formula; system; theory; remark; result
missing O atom near the interface of amorphous HfO2 with amorphous Al2O3; 0.9 Å deep in a-HfO2, measured from interface 1; HISS; "one site in one model; a metastable level in HSE06; the defect moves or rebonds away from this site; a nearby site is lower; a lower state of another sort isn't counted; a lower structure may be missing; the same calculation in HSE06 missed its lab check"; +2/+1 trap level above the valence band edge of amorphous HfO2 5.64 eV
V_O + H near the interface of a-HfO2 on a-SiO2; 0.8 Å deep in a-SiO2, measured from interface 1; HSE06; "one site in one model; a metastable level; this method missed its lab check"; +1/0 trap level above the valence band edge of amorphous HfO2 4.57 eV